Calculated properties

Formula, System, Functional, Remark, Result
gas-phase reaction TeH(OMe) → Te + MeOH, -, transition-state theory on r2SCAN-D4//PBE0-D3(BJ), not checked against measurements; the products need a change of spin, log10 of the high-pressure rate constant in s⁻¹ (200 °C) -3.7; log10 of the high-pressure rate constant in s⁻¹ (300 °C) -0.8; log10 of the high-pressure rate constant in s⁻¹ (400 °C) 1.2
amorphous In-Ga-Zn oxide (In:Ga:Zn = 1:1:2), "H atom (neighbours Zn at 1.69 Å (which has 3 O), Zn at 1.75 Å (4 O); nearest O at 2.57 and 2.82 Å) at an O vacancy holding one H (charge 0; as H on metal; the missing O was bonded to 1 In and 2 Zn; nearest metals In at 1.6 Å, Zn at 2.2 Å, Zn at 2.4 Å, Zn at 3.1 Å and Ga at 3.4 Å)", LAK on r2SCAN geometries, a learned potential made the glass; it may ionize in a larger cell; this form is never the stable one in HSE06, net s spin on the atom (in its PAW sphere) 0.003 electrons
diffusion of the Ti self-interstitial along the coincidence interface of C54 TiSi2(001) with Si-terminated 3C-SiC(111), "coincidence cell of 3:7 surface cells, in-plane misorientation 10.7°, SiC slab strained by 1.6% and 1%, a axis shortest and c axis longest", PBEsol, "the same calculation in r2SCAN missed its lab check; an idealized interface; may depend on the cell's width; the defect's lowest form includes an antisite, and might come apart; not relaxed in its magnetic state", segregation energy from the same defect in bulk TiSi2 (negative if bound) -1.91 eV
AlH₃Br adsorbed on the Al-terminated (110) surface of γ-TiAl, -, rev-vdW-DF2, "a bond is so stretched that an adsorbate may be little more than its pieces; some starts fell apart, so it may be short-lived", net Bader charge on the adsorbate -1.78 e; work function change on adsorption (one adsorbate per 1.37 nm²) 0.44 eV; highest harmonic wavenumber of the adsorbate 1330 cm-1
O vacancy occupied by a single H atom in a-InGaZnO₄, "47 sampled electron trap sites, EF at the CBM", HISS, a learned potential made the glass; not checked against measurements, share of sites whose stable charge is +1 98 %; share of sites whose stable charge is -1 2 %
gas-phase reaction Ag(NMe2) → AgH + MeN=CH2, -, transition-state theory on ωB97M(2)//PBE0-D3(BJ), not checked against measurements, log10 of the high-pressure rate constant in s⁻¹ (200 °C) -2.9; log10 of the high-pressure rate constant in s⁻¹ (300 °C) 0.0; log10 of the high-pressure rate constant in s⁻¹ (400 °C) 2.0
amorphous HfO2 with 6.7 OH per nm², "reaction O-[C6H11]* + MoCl5 → O-MoCl4* + [C6H11]Cl at a full inhibitor layer of 3-hexyne (bound by hexyne + H* → C6H11*; 2.5 per nm²), 1.19 nm² cell", r2SCAN+rVV10, "not checked against measurements; an unconfirmed saddle; one patch of a glass that a learned potential made; the adsorbed precursor is ionized, so this holds only at about one per cell", activation barrier (from the adsorbed state) 1.71 eV
aqueous-phase Al–O bond breaking by the HF₂⁻ anion in aluminum silicate modeled by the Al(OH)₂(H₂O)-OSi(OH)₃ cluster, "1 M etchant, 3 more waters treated explicitly, bond from the metal to the incoming group forms first", ωB97M-V/C-PCM//B3LYP-D4, "this method missed its lab check; includes the metal's uptake of water; the metal may hold too few waters; forms with a further bridge, which can be much lower, were left out", "Gibbs energy of the reactant complex relative to the separated reactants (25 °C) -9.9 kJ/mol; Gibbs energy of the first transition state relative to the separated reactants (Al-F forms and H transfer, 25 °C) 0.9 kJ/mol; Gibbs energy of the first intermediate relative to the separated reactants (with the bond whole and a new group other than water on the metal, 25 °C) -55.8 kJ/mol; Gibbs energy of the second transition state relative to the separated reactants (Al-F forms, 25 °C) -31.1 kJ/mol; Gibbs energy of the second intermediate relative to the separated reactants (with the bond whole and a new group other than water on the metal, 25 °C) -96.3 kJ/mol; Gibbs energy of the third transition state relative to the separated reactants (3 H transfers, 25 °C) -29.6 kJ/mol"
gaseous RhF5, -, PBE0-D3(BJ), -, energy of the broken-symmetry singlet relative to the triplet 24.1 kJ/mol; energy of the quintet relative to the triplet 34.0 kJ/mol
hexagonal lanthanum oxide, "Oᵢ, charge-state-specific ground-state geometry", DD-r2SCAN, not checked against measurements, "relaxation volume (charge 0) 14.4 Å³; slope of the formation energy with tensile biaxial strain in the (001) plane (charge 0) -95 meV/%; slope of the formation energy with tensile strain under uniaxial stress along [100] (charge 0, minimum over orientations) -52 meV/%; slope of the formation energy with tensile strain under uniaxial stress along [100] (charge 0, maximum over orientations) -2 meV/%"
"loss of one I atom from adsorbed CoI₂ to the surface, forming CoI* and I*, on Si-terminated CoSi₂(111)", -, RPBE//rev-vdW-DF2, this method puts whole depositions too far uphill, reaction energy (each species adsorbed separately) -0.11 eV
electron-impact production of Br⁺ from gaseous LiBr with neutral Li and 2 free electrons in the final state, -, B2GP-PLYP-D3(BJ)//ωB97X-D3(BJ), not checked against measurements, thermochemical threshold energy at 0 K 15.80 eV